Computed values

Compound & Symmetry & Theory & Remark & Enthalpy of formation [eV/atom] & lab value \\
\hline
rhenium(III) chloride & R-3m, rhombohedral & PBE0 & it relaxed far from the starting structure & -0.8 & formation enthalpy = -264 kJ/mol (298 K) \\
chalcopyrite copper iron sulfide & - & BEEF-vdW & - & -0.4 & formation enthalpy = -45.5 kcal/mol, or -0.493 eV/atom (298 K) \\
cubic sodium chlorate & - & r²SCAN & - & -0.7 & formation enthalpy = -359 kJ/mol (298 K) \\
α-sodium aluminum fluoride & - & rev-vdW-DF2 & - & -3.3 & formation enthalpy = -3301.2 kJ/mol \\
copper iron selenide & P-42m, tetragonal & r²SCANh & - & -0.5 & - \\
B32 lithium aluminide & - & GGA-PBEsol & - & -0.2 & formation enthalpy = -48.1 kJ/mol, or -0.249 eV/atom (298 K) \\
weissbergite (TlSbS2) & P-1 & rVV10 & - & -0.4 & - \\
CaC2-type strontium dicarbide & - & B3LYP & - & -0.2 & formation enthalpy = -84.5 kJ/mol (tetragonal, 298 K) \\
BaZnP2O7 & P-1 & PBE+D3 & - & -2.4 & - \\
rhenium silicide Re4Si7 & Cm, monoclinic & GGA-PBE & - & -0.4 & - \\
EuCd2P2 & P-3m1 & optB88-vdW & - & -0.7 & - \\
strontium indium arsenide SrIn2As2 & P63/mmc, hexagonal & HSE & - & -0.7 & - \\
C15 ZrFe2 & Fd-3m & vdW-DF2 & - & -0.3 & formation enthalpy = -75 kJ/mol \\
BaSO4 & Pnma & PBE+D3 & - & -2.3 & formation enthalpy = -1465 kJ/mol (barite, 298 K) \\
monoclinic TlGaSe2 & C2/c & HSE & - & -0.7 & - \\
alpha-Cs3Sb2Cl9 & P321 & GGA-PBE & - & -1.5 & - \\
uranium tetraboride & P4/mbm, tetragonal & BEEF-vdW, with its ensemble's spread & - & -0.6 & formation enthalpy = -245.6 kJ/mol (298 K) \\
antifluorite sodium telluride & - & r²SCAN-L & - & -1.1 & formation enthalpy = -1.186 eV/atom \\
pyrite cobalt disulfide & - & r²SCAN+D4 & - & -0.5 & formation enthalpy = -33.5 kcal/mol (298 K) \\
chalcopyrite AgAlS2 & I-42d & revPBE & - & -0.7 & - \\
CaMn2O4 marokite & - & r²SCANh & - & -2.5 & - \\
CdI2-type MgI2 & P-3m1 & optB88-vdW & - & -1.1 & formation enthalpy = -86 kcal/mol (298 K) \\
rock-salt BaSe & Fm-3m & HSE & - & -2.3 & formation enthalpy = -89 kcal/mol (298.15 K) \\
intermetallic YFe3 & R-3m, rhombohedral & MS2 & - & 0.1 & - \\
tetragonal calcium tungsten oxide & - & vdW-DF3-opt2 & - & -2.9 & formation enthalpy = -1624.2 kJ/mol (scheelite, 298 K) \\
Be3Mn4Si3O12S & P-43n & revTPSS & - & -2.3 & - \\
RbBa2P5O15 & Pc, monoclinic & r²SCAN+rVV10 & - & -2.7 & - \\
CuAlTe2 & I-42d & revPBE & - & -0.4 & - \\
orthorhombic ruthenium sesquisilicide & - & vdW-DF2 & - & -0.3 & - \\
thallium mercury selenide Tl2Hg3Se4 & C2/c, monoclinic & r²SCAN+rVV10 & - & -0.3 & - \\
mercuric telluride & F-43m, cubic & HSE & - & -0.3 & formation enthalpy = -32.2 kJ/mol (cubic, 298 K) \\
CrB-type YSi & Cmcm & MS2 & - & -0.8 & formation enthalpy = -135 kJ/mol (298 K) \\